First-principles data

| compound | symmetry | method | theoretical electronic band gap [eV] |
|---|---|---|---|
| Sn8AgCu | C222, no. 21 | HSE06 | 0.00 |